r2SCAN+U run on rhombohedral lanthanum nickel manganite, at 600 K finished: lattice thermal conductivity κ_L of an individual 100 nm crystallite along the a axis = 1.4 W/m·K, phonon thermal conductivity in the b direction inside one 100 nm grain = 1.4 W/m·K, single-grain lattice thermal conductivity κ_l (c axis, 100 nm grain) = 1.5 W/m·K